DFT results

According to rev-vdW-DF2//r2SCAN+rVV10, the reaction SiH2(g) → SiH2* (addition to dangling bonds; the Si atom bridges the two sites) at the two atoms of one dimer (bare Si and bare Si) on otherwise Cl-covered Si(001)-2×1 (2.36 nm² cell) (remark: not checked against measurements; a structure isn't fully relaxed) has a reaction energy with the separated reactants as the zero of energy, to the product of -3.52 eV. At the rev-vdW-DF2 level, the elementary step CHCCHCHCCH* + * → CHCCHCHCC* + H* on Ru(10-11) (remark: not checked against measurements) shows a ΔE_rxn (species adsorbed separately) of -0.30 eV. At the optB88-vdW//r2SCAN+rVV10 level, the reaction MoCl5 → MoCl4* + Cl* at a full inhibitor layer of acetylacetone (enol) (bound by Hacac → C5H7O2* + ½ H2; 3.4 per nm²), less one molecule per cell, on bare TiN(100) surface (1.78 nm² of surface per supercell) (remark: not checked against measurements) shows a ΔE, separated reactants → adsorbed products of -4.74 eV. According to ωB97M-V//r2SCAN+rVV10, the ligand transfer F* + BCl3 → Cl* + BFCl2, which hands Cl to a top Ga atom (originally bonded to 3 F and 2 O; already with 1 Cl in place of as many F) on fluorine-passivated β-Ga2O3(010) with 11.6 fluorine atoms per nm² (periodic surface cell, 1.37 nm² in area) (remark: not checked against measurements; the ligand ends on another atom; the surface is metastable, as it has a lower form) has a reaction energy from the separated reactants to the separated products of -0.99 eV.